Ga$_2$In$_9$Mg (P4/mmm), point defect Zn$_{\mathrm{Ga}}$, 1 out of 4
functional: r²SCAN+D3(BJ)
DOS near E$_F$ (about ±0.4 eV): 0.384 states/eV per atom

Ag$_3$Au$_7$ (C2/m), point defect Cd$_{\mathrm{Ag}}$ (next to 2 Ag and 10 Au), 16.7% Cd doping
functional: DFT (r2SCAN)
remark: doubtful: the k-mesh, or the interpolation on it, may be too coarse
DOS near E$_F$ (about ±0.4 eV): 0.249 states/eV per atom

Br$_8$Nb$_3$, point defect Hf$_{\mathrm{Nb}}$ in a sheet, 1 out of 9
functional: hybrid DFT (HSE06)
remark: doubtful: the average over energy may be far from the value at the Fermi level itself, and can even change the other way
DOS near E$_F$ (about ±0.4 eV): 0.175 states/eV per atom

Ti$_3$W$_5$ (C2/m), neutral point defect W$_{\mathrm{Ti}}$ (next to 8 Ti and 6 W), 24 atoms per supercell
functional: TM
DOS near E$_F$ (about ±0.4 eV): 0.915 states/eV per atom

Ga$_{11}$Ti$_4$Zn (P4mm), point defect Nb$_{\mathrm{Ti}}$ (site 3 of 4), 12.5% Nb doping
functional: r²SCAN+SOC
DOS near E$_F$ (about ±0.4 eV): 0.281 states/eV per atom

As$_2$Cr$_2$Sr (I4/mmm), neutral point defect Cr$_{\mathrm{i}}$, 25 atoms per supercell
functional: DFT (r2SCAN)
remark: not the ground state; doubtful
DOS near E$_F$ (about ±0.4 eV): 0.582 states/eV per atom
electron spin polarization in an energy window around E$_F$: -1.21 %
total magnetic moment per cell: 26.61 Bohr magnetons
maximum site-projected spin moment: 2.920 Bohr magnetons

Co$_2$IrNb (P4/mmm)
functional: DFT-PBEsol
DOS near E$_F$ (about ±0.4 eV): 0.886 states/eV per atom

Hf4AuZnC2 (P-6m2), neutral Zn-on-Hf antisite (site 1 of 2), 32-atom cell
functional: hybrid DFT (HSE06)
DOS near E$_F$ (about ±0.4 eV): 0.469 states/eV per atom

IrPt$_4$Rh$_5$ (P4/mmm), point defect Ag$_{\mathrm{Rh}}$ (site 2 of 3), 20% Ag doping
functional: BEEF-vdW
DOS near E$_F$ (about ±0.4 eV): 1.410 states/eV per atom

Mg3RuZn8 (P3m1), neutral Zn vacancy (site 1 of 4), 36-atom cell
functional: DFT (r2SCAN)
DOS near E$_F$ (about ±0.4 eV): 0.264 states/eV per atom

Mo$_5$Pt$_2$Ti (P$\bar{4}$m2)
functional: HSEsol
DOS near E$_F$ (about ±0.4 eV): 0.742 states/eV per atom

C15 Cr$_2$Nb (Fd$\bar{3}$m), point defect Ir$_{\mathrm{Nb}}$, 1 out of 8
functional: DFT (LDA)
DOS near E$_F$ (about ±0.4 eV): 1.154 states/eV per atom

LaPd$_9$Y$_2$ (P4/mmm), point defect Lu$_{\mathrm{Y}}$, 1 out of 4
functional: r²SCAN+SOC
DOS near E$_F$ (about ±0.4 eV): 0.422 states/eV per atom

Al$_9$Pd$_2$Sr$_3$ (Immm), point defect Sn$_{\mathrm{Al}}$ (4-fold site), 5.56% Sn doping
functional: DFT-PBEsol
DOS near E$_F$ (about ±0.4 eV): 0.409 states/eV per atom

Al$_3$As$_2$P (C2/m)
functional: DFT (LDA)
DOS near E$_F$ (about ±0.4 eV): 0.360 states/eV per atom

AlIn$_2$N$_2$P (C2)
functional: DFT (r2SCAN)
DOS near E$_F$ (about ±0.4 eV): 0.078 states/eV per atom

LaO$_3$V (R$\bar{3}$c), neutral point defect v$_{\mathrm{V}}$, 30 atoms per supercell
functional: DFT-PBEsol
remark: not the ground state
DOS near E$_F$ (about ±0.4 eV): 0.455 states/eV per atom
electron spin polarization in an energy window around E$_F$: 77.67 %
total magnetic moment per cell: 6.999 Bohr magnetons
maximum site-projected spin moment: 1.229 Bohr magnetons

BBa$_2$Ge$_2$Ir$_2$ (C2/m), neutral point defect Ge$_{\mathrm{B}}$, 28 atoms per supercell
functional: DFT-PBEsol
DOS near E$_F$ (about ±0.4 eV): 0.427 states/eV per atom

Ca2CuZn4Ge3 (P-4m2)
functional: DFT (LDA)
DOS near E$_F$ (about ±0.4 eV): 0.271 states/eV per atom

BiN$_2$Sc$_4$Sn (P$\bar{6}$m2), point defect C$_{\mathrm{N}}$, 1 out of 8
functional: hybrid DFT (HSE06)
DOS near E$_F$ (about ±0.4 eV): 0.364 states/eV per atom

Mg$_3$OSc$_6$ (R$\bar{3}$m)
functional: r²SCAN+rVV10
DOS near E$_F$ (about ±0.4 eV): 1.223 states/eV per atom

AlCo$_2$Si (Fm$\bar{3}$m), neutral point defect Co$_{\mathrm{Al}}$, 32 atoms per supercell
functional: DFT-PBEsol
DOS near E$_F$ (about ±0.4 eV): 0.569 states/eV per atom
electron spin polarization in an energy window around E$_F$: -5.51 %
total magnetic moment per cell: 9.716 Bohr magnetons
maximum site-projected spin moment: 0.656 Bohr magnetons

Ga$_5$Pd (I4/mcm)
functional: AM05
remark: doubtful
DOS near E$_F$ (about ±0.4 eV): 0.249 states/eV per atom

O$_8$Sc$_2$V$_3$ (C2/m), point defect Cl$_{\mathrm{O}}$ (next to 1 Sc and 2 V), 1 out of 16
functional: DFT (LDA)
DOS near E$_F$ (about ±0.4 eV): 0.618 states/eV per atom
electron spin polarization in an energy window around E$_F$: 49.04 %
total magnetic moment per cell: 8.276 Bohr magnetons
maximum site-projected spin moment: 1.619 Bohr magnetons

C15 Co$_2$Ti, point defect Mn$_{\mathrm{Co}}$, 1 out of 16
functional: DFT (r2SCAN)
remark: doubtful: the average over energy may be far from the value at the Fermi level itself, and can even change the other way
DOS near E$_F$ (about ±0.4 eV): 1.288 states/eV per atom

NbS$_4$Se$_2$Sn$_2$ (C2/m), neutral point defect V$_{\mathrm{Se}}$, 27 atoms per supercell
functional: TASK
DOS near E$_F$ (about ±0.4 eV): 0.258 states/eV per atom

NbPt6In (P4/mmm), Sc substituting for Nb, 1 in 4
functional: DFT (r2SCAN)
DOS near E$_F$ (about ±0.4 eV): 0.401 states/eV per atom

Al$_3$Ge$_2$La$_3$Rh (P31m)
functional: DFT (r2SCAN)
DOS near E$_F$ (about ±0.4 eV): 0.391 states/eV per atom

Ba12Sr10CaMg (C2/m)
functional: DFT-PBEsol
remark: doubtful: it relaxed to a cell whose proportions differ from the given one's by over 8%
DOS near E$_F$ (about ±0.4 eV): 1.467 states/eV per atom
energy relative to the composition-weighted average of Ba$_6$Sr$_5$Ca and Ba$_6$Sr$_5$Mg in their Immm forms: 2.777 meV/atom

Y5Sc3 (P4mm), neutral Y interstitial, 32-atom cell
functional: r²SCAN+rVV10+SOC
DOS near E$_F$ (about ±0.4 eV): 1.556 states/eV per atom

Ga$_2$InPd$_8$ (Immm)
functional: DFT (r2SCAN)
DOS near E$_F$ (about ±0.4 eV): 0.372 states/eV per atom

AgCuMg$_3$Y$_3$Zn (P3), point defect Sn$_{\mathrm{Zn}}$, 1 out of 6
functional: hybrid DFT (HSE06)
DOS near E$_F$ (about ±0.4 eV): 0.650 states/eV per atom